Calculated properties

| compound | space group | system | theory | remark | magnetic moment per atom [μ_B/atom] |
|---|---|---|---|---|---|
| MnAl2TiO6 | R3 | (0001) biaxial strain, ε = +1% | HSE | not the ground state | 0.50 |
| NbCo8 | I4/mmm | - | r²SCAN | - | 1.34 |
| Ca3FeNb2O9 | P-3m1 | at p = 12 GPa | optB88-vdW | - | 0.00 |
| ZrMnPt2 | I-4m2 | parallel spin alignment | HLE17 | - | 0.93 |
| MoPO4 | Cmcm | at p = 15 GPa | r²SCAN | not the ground state | 0.50 |
| MgMnCoPt | P-42m | +2% biaxial strain parallel to (100), zero out-of-plane strain | r²SCAN | - | 1.33 |
| gamma-nickel orthosilicate | - | - | HSE | - | 0.57 |
| CrAsSe | Pca21 | spins up-down-up-down | r²SCAN | - | 0.00 |
| HfZrTi2Cr2Ru2 | P-4m2 | - | GGA-PBEsol | - | 0.35 |
| Mg7MnO8 | P4/mmm | - | TASK | - | 0.31 |
| ZrNb2VN4 | P2/m | (001)-layered antiferromagnetic order | HSE | - | 0.05 |
| Fe14AlGa | Cmmm | - | WC | - | 1.76 |
| titanium nitride | P-6m2 | - | r²SCAN | - | 0.38 |
| MnBeSe2 | P-4m2 | up-up-down spin configuration | GGA-PBEsol | - | 0.42 |
| TiCo4Pt | F-43m | - | revTPSS | doubtful | 0.97 |
| CaMgV4O10 | Amm2 | - | Hartree-Fock | - | 0.25 |
| LiAgVF6 | P312 | - | vdW-DF-cx | - | 0.11 |
| VNbO4 | P-4m2 | - | rev-vdW-DF2 | - | 0.33 |
| Y3Fe2Co6Ni | R-3m | - | r²SCAN | - | 1.07 |
| Tl2NiCl5 | I4mm | - | HISS | - | 0.12 |
| Ni3Cd | Pmm2 | - | r²SCAN | - | 0.38 |
| GdCoPbSi2 | Aem2 | - | r²SCAN | - | 1.40 |
| Pb2V3O8 | C2/m | constrained to the Pb2Ti3O8 lattice | r²SCAN | - | 0.23 |
| IrCo | Pm-3m | on the lattice of IrAl | GGA-PBEsol | - | 1.14 |